r²SCAN predicts that a neutral Ga-on-In antisite (Ga(In)) (site 2 of 2) in monoclinic Sc3In3Ga2N8 (C2/m) (48-atom cell) has a calculated largest spacing between adjacent energy levels near the Fermi level of 1.735 eV and a calculated HOMO-LUMO energy gap ΔEHL of 1.735 eV.
WC gives a Se-for-Cl substitution (Se(Cl)) (1-fold site) in tetragonal H4Pb2CuO4Cl2 (P4mm) (1 in 4) (remark: doubtful) a calculated largest spacing between adjacent energy levels near the Fermi level of 1.403 eV.